Simulation summary

crystal & case & functional & remark & shortest bond length O-Hf [Å] & longest bond length O-Hf [Å] \\
\hline
fluorinated m-HfO$_2$($\bar{1}$11) slab with 18.3 F atoms per nm² of surface & surface O atom (bonded to 3 Hf; 3.2 Å below the adsorbate-free surface's top heavy atom) beside intact adsorbed SiMe2(NMe2)2, adsorption density 0.76 nm⁻² & r²SCAN+rVV10 & the surface is metastable, as it has a lower form; a bond of the surface opens & 2.02 & 2.11 \\